formula	symmetry	case	method	remark	result	lab value
lithium vanadium bismuth oxide Li2VBiO6	R3, No. 146	ε_biax = +1% in the (0001) plane	PET-OMAD-S (machine-learned potential)	-	average volume per atom 11.1 Å3/atom	-
AuAlO2	P4/mmm	-	DFT (LDA)	-	avg. Fermi velocity vF 2.217 10⁵ m/s	-
Cr6GaAl	Pm-3	-	DFT (LDA)	-	density of states within about 0.2 eV of the Fermi energy 0.668 states/eV per atom	-
ruthenium cobalt palladium silicide RuCoPdSi6	I4mm, No. 107	ε_biax = +3.6% in the (110) plane	DFT-PBE	-	average volume per atom 15.1 Å3/atom	-
AuIn3 intermetallic	Immm, No. 71	-	DFT-PBEsol	-	density ρ 9.353 g cm⁻³; average nearest-neighbor distance ⟨dNN⟩ 2.896 Å; cell length a 3.358 Å; b-axis length 4.537 Å; lattice parameter c 12.62 Å; mean bond length between the Au site and its 10 nearest neighbours 2.989 Å	-
strontium lead zirconium oxide SrPbZr2O6	Pmm2, No. 25	ε_biax = -0.8% in the (010) plane	DFT-PBEsol	-	computed lowest direct band-gap energy E_dir 3.336 eV	-
tin dioxide	C2/c, No. 15	-	GLLB-SC	doubtful	direction-averaged hole mass mh (harmonic mean) 2.058 m_0	-
scandium aluminate	R3c, No. 161	under 7.5 GPa pressure	DFT (r2SCAN)	-	computed lowest direct band-gap energy E_dir 5.544 eV	-
Bi2SeTe2	-	atomically thin sheet	DFT (LDA)	doubtful	electron affinity χ 5.01 eV	-
InAlNSb	P3m1, No. 156	-	DFT (r2SCAN)	-	average volume per atom 21.6 Å3/atom	-
tantalum tungsten zirconium carbide Ta4WZr2C7	Cm, No. 8	-	DFT-PBE	-	enthalpy of formation -0.64 eV/atom	-
3C-silicon carbide	F-43m, No. 216	under 6 GPa pressure	DFT-PBE	-	ε(0) 10.2	SiC (3C, F-43m) at ambient pressure: static permittivity = 10